DFT results

DFT-PBEsol gives the (11-20) facet of Pt2SSeTe2 (space group No. 156) (7.8 Å thin film) a density of states within about 0.2 eV of the Fermi level of 0.597 states/eV per atom. DFT-r2SCAN gives the (11-20) surface of SrAlGe (space group P-6m2) (8.7 Å film) a density of states within about 0.2 eV of the Fermi level of 0.456 states/eV per atom. DFT-PBEsol gives Ti3ZrN4 (space group No. 123) a density of states within about 0.2 eV of the Fermi level of 0.406 states/eV per atom. optB88-vdW gives the (11-20) facet of NbTaC (space group No. 156) (7.8 Å thin film) a density of states within about 0.2 eV of the Fermi level of 0.650 states/eV per atom.